Calculated properties

- bond-breaking step Al(CH3)2Cl* → Al(CH3)Cl* + CH3* on η2-CuAl(001) (b < c < a) terminated in Al/Cu: rev-vdW-DF2 (remark: this method missed its lab check) activation barrier from the adsorbed reactant 0.55 eV, energy of the transition state relative to the gas-phase reactant -1.06 eV
- the reaction CH2OH* → HCHO* + H* on Al-terminated NiAl(100): r²SCAN+rVV10//rev-vdW-DF2 (remark: the same calculation in rev-vdW-DF2 missed its lab check) activation barrier from the adsorbed reactant 0.58 eV
- cleavage of CHC* into C2* and H* on CsCl-structured RuSi(110) with Ru/Si termination and 14.4 preadsorbed Si per nm², periodic surface cell of 0.97 square nanometres: optB88-vdW//rev-vdW-DF2 (remark: the same calculation in rev-vdW-DF2 missed its lab check on clean surfaces' barriers; an adsorbed state may be short-lived; the barrier may be too high, as the path starts above the reactants' lowest state; the surface itself rearranges) activation barrier from the adsorbed reactant 1.92 eV
- Cl loss from WCl6* to give WCl5* and Cl* on the Si-terminated (112) facet of tetragonal-phase WSi2 already covered by 6.4 Cl adatoms per nm², periodic surface cell of 1.24 square nanometres: optB88-vdW//rev-vdW-DF2 (remark: the same calculation in rev-vdW-DF2 missed its lab check on clean surfaces' barriers; the surface itself rearranges; it may split as it lands; a ligand has nearly left the adsorbed molecule; the layer has a lower arrangement that the search missed; the barrier may be too high, as the path starts above the reactants' lowest state; the layer rearranges into a higher form than its reference, and a lower one may exist; may include a further rebuilding of the surface) activation barrier from the adsorbed reactant 0.38 eV
- the reaction HfHCpN* → HfCpN* + H* on Hf/N-terminated HfN(100): RPBE//rev-vdW-DF2 activation barrier from the adsorbed reactant 1.28 eV
- decomposition of AlCl2F* to AlCl2* + F* on Al/Ir-terminated IrAl(110) preloaded with 11.7 F/nm², periodic surface cell of 1.02 square nanometres: r²SCAN+rVV10//rev-vdW-DF2 (remark: the same calculation in rev-vdW-DF2 missed its lab check on clean surfaces' barriers; the surface itself rearranges; an adsorbed state may be short-lived; the layer has a lower arrangement that the search missed; the layer rearranges into a higher form than its reference, and a lower one may exist; may include a further rebuilding of the surface; only an estimate, as no saddle converged) activation barrier from the adsorbed reactant 1.64 eV
- splitting of adsorbed cyclo[CH(SiCl3)CHCHCHCH] into adsorbed Cp and adsorbed SiCl3 on the Si/Ti-terminated (0001) facet of Ti5Si3: optB88-vdW//rev-vdW-DF2 (remark: the same calculation in rev-vdW-DF2 missed its lab check; the program warned about an electronic state; only an estimate, as no saddle converged; further bonds break past the saddle) activation barrier from the adsorbed reactant 0.32 eV, energy of the transition state relative to the gas-phase reactant -1.86 eV
- Rh(Me-amd)(CO)2* → Rh(CH3NC(CH3)NCH2)(CO)2* + H* on Rh(111) with 5.7 NH nm⁻² preadsorbed, 1.57 nm² cell, Me-amd: N,N'-dimethylacetamidinate: optB88-vdW//rev-vdW-DF2 (remark: the same calculation in rev-vdW-DF2 missed its lab check on clean surfaces' barriers) activation barrier from the adsorbed reactant 0.88 eV, energy of the transition state relative to the gas-phase reactant -1.52 eV, energy of the transition state less that on the clean surface, both relative to the gas 1.28 eV